gas-phase reaction InH2(NEtMe) → InH3 + MeN=CHMe by transition-state theory on r²SCAN-D4//PBE0-D3(BJ) (remark: not checked against measurements) => log10 of the high-pressure rate constant in s⁻¹ (200 °C) 0.3, log10 of the high-pressure rate constant in s⁻¹ (300 °C) 2.6, log10 of the high-pressure rate constant in s⁻¹ (400 °C) 4.2
tetragonal PbTiO₃(001) thin film (space group P4mm) with platinum (001) top and bottom electrodes shorted together, TiO₂-terminated film of 17 cation planes under -2% biaxial strain, fcc Pt electrodes coherently strained to the film, sharp interfaces, monodomain by r²SCAN+rVV10 (remark: not checked against measurements) => out-of-plane electric field in the film (negative if it opposes the polarization) 0.6 MV/cm
ZnS (zinc sulfide) (No. 216), shear displacement of 1/6[112̄] across the (111) slip plane, glide set, n = 10×10²⁰ cm⁻³ by HSE06 on r²SCAN geometries (remark: not checked against measurements) => unstable stacking fault energy (relaxed only along the normal) 744 mJ/m², fault energy after the whole slip (relaxed only along the normal) 21.8 mJ/m²
unmodified Cu₂O (111) surface, ordered monolayer of the carboxylic acid C9H18O2 (R-COOH → RCOO* + H*, R = octyl, H* on a surface anion), grafting density 3.23 molecules/nm², 1 per simulation cell by rev-vdW-DF2 (remark: not checked against measurements; a non-stoichiometric surface may be more stable; protons moved, so the layer isn't quite the equation's product; includes a rearrangement of the surface) => reaction energy per molecule (from the uncoated surface and the gas, negative if favourable) -2.09 eV, reaction energy per area (from the uncoated surface and the gas, negative if favourable) -6.8 eV/nm²
diamond-cubic Ge, point defect Liᵢ by DD-RSH-CAM + a hydrogenic model with r²SCAN's band mass (remark: an unsure finite-size correction; a lower state may be missing; spin-orbit coupling matters here, and is left out; too shallow, from the light mass at Γ; this method missed its lab check) => transition level above valence band (+1/0) 0.71 eV, transition level below conduction band (+1/0) 0.00 eV; vs observed: Ge (Fd-3m): defect level below the conduction band = 0.0093 eV (for Li, donor, interstitial), defect level below the conduction band = 0.0093 eV (for Li, donor, interstitial, dilute limit)
diamond cubic Si (Fd-3m), W on Si's site, charge 0, spin 1, about Td symmetry, nucleus: Si with 4 Si at 2.36 Å, 3.88 Å from the atom with the most spin, mean of 12 alike by HSE06 => net spin on the atom (in its Voronoi cell) 0.017 electrons, net s spin on the atom (in its PAW sphere) 0.004 electrons, net p spin on the atom (in its PAW sphere) 0.006 electrons
O-precovered Ru(0001) (0.25 ML, hcp sites, 2×2), O atom (bonded to H and C, and to Ru of the surface; donating an H bond to O) of intact adsorbed tBuOH, adsorbate coverage of 0.99 per nm² by PBEsol ΔSCF on r²SCAN+rVV10 geometries (remark: its lab check passed, but had no case like this) => core-level O 1s binding energy (from the Fermi level, calibrated to one measured line) 532.56 eV
O on N's site in a stack of amorphous SiO2 between TiN(001) electrodes with 1.7 more O per nm², 4.2 Å inside the electrode from interface 2, at a site bonded to 6 Ti, 8.6×10¹³ per cm² by r2SCAN (remark: one site in one model) => length of the O atom's shortest bond, to Ti 2.16 Å, Bader charge of the O atom -1.46 e
h-BN-like GaN with 8.33% Lu substitution on the cation sublattice, layers constrained to be planar, on a wurtzite-phase (0001) template at +3% epitaxial strain, single quasirandom Ga₄₄Lu₄N₄₈ supercell by HSE06 on r²SCAN+rVV10 geometries (remark: not checked against measurements) => highest filled level relative to the wurtzite film's (aligned at the anions) 0.43 eV, lowest empty level relative to the wurtzite film's (aligned at the anions) 0.32 eV
wurtzite ZnO:Y with 8.33% cation-site substitution and 4.17% of cation sites vacant for charge compensation, fully relaxed Zn₄₂Y₄O₄₈ supercell, one special quasi-random structure by PBEsol (remark: the same calculation in r2SCAN+rVV10 missed its lab check) => optical permittivity perpendicular to c 4.86, optical permittivity along c 4.93
bixbyite In2O3 (Ia-3), Si on In's site next to a vacancy of O, charge +3, on the In site with 6 O at 2.13 to 2.23 Å by r2SCAN (remark: such values missed their lab check) => initial-state O 1s binding-energy shift from the perfect crystal (mean over 2 atoms 3.5 Å from the defect's centre) 1.17 eV, initial-state O 1s binding-energy shift from the perfect crystal (one atom 3.8 Å from the defect's centre) 1.11 eV, initial-state O 1s binding-energy shift from the perfect crystal (one atom 4.1 Å from the defect's centre) 0.98 eV, initial-state O 1s binding-energy shift from the perfect crystal (one atom 4.2 Å from the defect's centre) 0.91 eV
InGaZnO₄ (indium gallium zinc oxide) (No. 10), F_O-Li_Zn pair, Ga and Zn ordered in rows, charge +1, spin 1/2, on the O site with 3 In and 1 Zn at a mean 2.12 Å, about Cs symmetry, nucleus: In with 6 O at 2.14 to 2.24 Å, 4.58 Å from the atom with the most spin, mean of 2 alike by HSE06 (remark: the isotropic part lacks core polarization) => principal ¹¹⁵In hyperfine value (smallest in size) -15.5 MHz, principal ¹¹⁵In hyperfine value (middle in size) -16.7 MHz, principal ¹¹⁵In hyperfine value (largest in size) -16.8 MHz
Hf(NEtMe)4 adsorbed on a free monolayer of h-BN, coverage 0.74 per nm², intact by r²SCAN+rVV10 => net Bader charge on the adsorbate 0.00 e, vacuum level shift on adsorption -0.03 eV
Ir(111), with a quarter layer of O in fcc hollows (2×2), C atom (in C6H19N3Si; bonded to 3 H and N; one of 6 alike) of reacted SiH(NMe2)3 (rearranged), coverage 0.98 per nm² by RPBE ΔSCF on r²SCAN+rVV10 geometries (remark: not checked against measurements; other products may be lower) => core-level C 1s binding-energy shift (relative to C bonded to 3 H and N in gaseous SiH(NMe2)3, after adding the adsorbate-free surface's work function) 0.05 eV
amorphous Ga-Zn oxide (Ga:Zn = 5:1), Ga atom (bonded to 4 O; 2.95 Å from the defect) at an O vacancy holding one H (charge +1; as H on metal; the missing O was bonded to 2 Ga and 1 Zn; nearest metals Ga at 1.9 Å, Ga at 2.0 Å, Ga at 3.2 Å, Ga at 3.3 Å and Zn at 3.5 Å) by LAK on r²SCAN geometries (remark: such values missed their lab check; a learned potential made the glass) => quadrupole coupling C_Q of ⁷¹Ga -10.3 MHz
TiSi2 (Fddd), free-standing 0.58 nm diameter [100] nanowire, with a the shortest axis and c the longest, 9 atoms per repeat, as Ti3Si6 by r2SCAN (remark: partly reconstructed from the ideal cut; magnetic here, unlike the bulk, perhaps spuriously) => mean change in bond length on relaxing from the ideal cut -0.9 %, largest distance between nuclei across the wire 5.5 Å